Co4 Nb1 Si4 Ta1 Ti2 [No. 25] was studied in PET-OMat-S (machine-learned potential), where its elastic Debye temperature equals 379.4 K.